Calculated properties

Compound  Space group  Case  Functional  Net spin on all the H atoms [electrons]  Net spin on all the In atoms [electrons]  Net spin on all the P atoms [electrons]
zinc-blende InP  F-43m  vacancy of In next to interstitial H, charge -1, spin 1/2, about Cs symmetry  HSE06  0.01  0.04  0.95